Simulation summary

Compound	System	Theory	Remark	Result
amorphous InGaZnO₄ quenched at 3 K/ps	O atom (bonded to 1 Ga and 2 Zn; 3.01 Å from the defect) at interstitial H (charge -1; as a hydroxyl; nearest metals Zn at 2.5 Å, Ga at 2.7 Å, Ga at 2.8 Å, Zn at 2.8 Å and In at 2.9 Å)	r2SCAN meta-GGA	such values missed their lab check; a learned potential made the glass; metals trap two of the electrons, and in HSE06 such forms are almost never as stable as charge +1	C_Q(¹⁷O) 5.40 MHz; quadrupolar asymmetry parameter ηQ 0.34
amorphous indium gallium oxide with an atomic In:Ga ratio of 2:1	O atom (bonded to 3 In and 1 Ga; 2.87 Å from the defect) at an O vacancy (charge +2; the missing O was bonded to 3 In and 1 Ga; nearest metals Ga at 2.1 Å, In at 2.2 Å, In at 2.6 Å, In at 2.6 Å and Ga at 3.3 Å)	LAK on r2SCAN geometries	such values missed their lab check; a learned potential made the glass	C_Q(¹⁷O) -1.42 MHz